Computed values

BaIr3Ga2 [P6/mmm] | r2SCAN | ΔE_f: -0.49 eV atom⁻¹
Ba3 O7 Ru1 [No. 127], Mössbauer signal from 99Ru nuclei | r2SCAN | Ru Mössbauer isomer shift with respect to ruthenium metal: 0.79 mm/s | ruthenium nuclear quadrupole coupling e²Qq: -0.18 mm/s | electric field gradient (EFG) V_zz at ruthenium nuclei: -2.37 ×10²¹ V/m² | EFG asymmetry parameter η at the Ru site: 0.82
Mn2 O13 P4 [No. 14] | r²SCAN+U | electron effective mass m_n* (density of states): 12 m_e | effective density of states in the conduction band at 300 K: 1e+21 cm^-3 | gap to the next-higher conduction band in the same spin channel: 0.00 eV | effective hole mass for density of states calculations: 15 m_e | 300 K effective density of valence-band states N_V: 1.5e+21 cm^-3 | spacing between the uppermost valence band and the next one of like spin: 0.00 eV
Fe1 O8 Se2 Tl1 [No. 148] | r²SCAN+U | magnetic moment per atom: 0.00 μB per atom